1. Na2ThBr2I4 (C2/m): r²SCAN+D3(BJ)-ATM+SOC (remark: doubtful: it relaxed to a cell whose proportions differ from the given one's by over 8%) formation energy from the elements -1.77 eV atom⁻¹
2. LaLuNb2S8 (I-4): optB88-vdW (remark: doubtful: it includes the strain energy of another functional's geometry) formation energy from the elements -1.48 eV atom⁻¹
3. YScCu2Si2 (Imm2): PET-OMat-S (machine-learned potential) formation energy from the elements -0.63 eV atom⁻¹
4. TlBr2I (C2/m, No. 12): DFT (r2SCAN) (remark: doubtful: it includes the strain energy of another functional's geometry) formation energy from the elements -0.68 eV atom⁻¹
5. PbB2ZrO6 (R-3, No. 148): DFT (PBEsol) formation energy from the elements -2.54 eV atom⁻¹
6. LaYRhNi (Amm2, No. 38): DFT (PBEsol) formation energy from the elements -0.53 eV atom⁻¹
7. CuInSb (Fmmm): DFT (r2SCAN) formation energy from the elements 0.14 eV atom⁻¹
8. CaCdAg4S4 (C2/m, No. 12): SCAN (remark: doubtful: it includes the strain energy of another functional's geometry) formation energy from the elements -0.64 eV atom⁻¹